[hybrid DFT (HSE06)] CoSnO3 in R-3, -2% uniaxial strain along [0001]: mean transverse strain = 0.449 %
[DFT (r2SCAN)] SrAu5Zn in I-4m2, No. 119 (remark: doubtful: two programs disagree under PBEsol): refractive index at 193 nm = 1.250